Simulation summary

Compound, Method, Remark, Reaction barrier measured from the adsorbed reactant [eV], Transition-state energy relative to the gas-phase reactant [eV]
the reaction Al(N(CH3)2)2(Cp)* → Al(N(CH3)2)2* + (Cp)* on Al-terminated Al3Ti(110), r2SCAN+rVV10//rev-vdW-DF2, "the same calculation in rev-vdW-DF2 missed its lab check; the barrier may be too low, as DFT didn't follow the whole path", 0.55, -2.28